LDA gives the (11-20) hexagonal intermetallic Cu3Sn surface (P63/mmc, No. 194) (film thickness 11.0 Å) a mean density of states in a window of roughly ±0.2 eV centred on EF of 0.369 states/eV per atom. HSE03 predicts that the (11-20) surface of CoAl (P3m1) (6.7 Å film) has a mean density of states in a window of roughly ±0.2 eV centred on EF of 0.263 states/eV per atom, a spin polarisation in the vicinity of the Fermi level of 11.58 % and a maximum spin magnetic moment on a single atom of 2.108 μB. rSCAN gives a 2D slab of trigonal yttrium gallium iodide (YGaI) (P-3m1, No. 164) (2-layer slab) a mean density of states in a window of roughly ±0.2 eV centred on EF of 0.212 states/eV per atom. PBEsol gives the (100) surface of BaMg2Sn2 (P4/nmm) (4.9 Å film) (remark: doubtful) a mean density of states in a window of roughly ±0.2 eV centred on EF of 0.383 states/eV per atom. WC gives the (110) surface of WMn2Si (Fm-3m) (10.1 Å film) a mean density of states in a window of roughly ±0.2 eV centred on EF of 0.745 states/eV per atom, a spin polarisation in the vicinity of the Fermi level of -24.34 % and a maximum spin magnetic moment on a single atom of 1.569 μB. PBEsol gives the (1 1 0) tetragonal intermetallic TiRhCu surface (I4mm, No. 107) (film thickness 6.7 Å) a mean density of states in a window of roughly ±0.2 eV centred on EF of 0.861 states/eV per atom. HSEsol gives tetragonal intermetallic Zr8Au (I4/mmm, No. 139) a mean density of states in a window of roughly ±0.2 eV centred on EF of 0.988 states/eV per atom. r²SCAN+SOC predicts that orthorhombic intermetallic SrLaAu3 (Cmcm, No. 63) has a mean density of states in a window of roughly ±0.2 eV centred on EF of 0.507 states/eV per atom. HSE06 gives the (10-11) surface of hexagonal hafnium nickel germanide (HfNi6Ge6) (P6/mmm, No. 191) (film thickness 7.6 Å) a mean density of states in a window of roughly ±0.2 eV centred on EF of 0.457 states/eV per atom. LDA predicts that orthorhombic lanthanum tin antimonide (La3SnSb2) (Immm, No. 71) has a mean density of states in a window of roughly ±0.2 eV centred on EF of 0.606 states/eV per atom. r2SCAN gives the (1 0 0) surface of tetragonal barium calcium antimonide (BaCaSb) (P4/nmm, No. 129) (film thickness 9.9 Å) a mean density of states in a window of roughly ±0.2 eV centred on EF of 0.980 states/eV per atom. r²SCAN+rVV10 predicts that the (11-20) trigonal intermetallic NiAgCu2Al6 surface (P3m1, No. 156) (film thickness 6.2 Å) (remark: doubtful) has a mean density of states in a window of roughly ±0.2 eV centred on EF of 0.351 states/eV per atom. BEEF-vdW gives tetragonal intermetallic Ni2AuCu (I-4m2, No. 119) a mean density of states in a window of roughly ±0.2 eV centred on EF of 1.238 states/eV per atom, a Fermi-surface average of vF of 2.107 10⁵ m/s, a spin polarisation in the vicinity of the Fermi level of -58.91 % and a maximum spin magnetic moment on a single atom of 0.305 μB. HSE06 gives W3Mo (I4/mmm) a mean density of states in a window of roughly ±0.2 eV centred on EF of 0.343 states/eV per atom. WC predicts that the (0 0 1) monoclinic intermetallic Sr4RhPt surface (C2/c, No. 15) (film thickness 5.6 Å) has a mean density of states in a window of roughly ±0.2 eV centred on EF of 0.496 states/eV per atom. r2SCAN predicts that the (100) surface of Sr2CuWO6 (I4/m) (8.0 Å film) has a mean density of states in a window of roughly ±0.2 eV centred on EF of 0.179 states/eV per atom, a spin polarisation in the vicinity of the Fermi level of -91.95 % and a maximum spin magnetic moment on a single atom of 0.601 μB.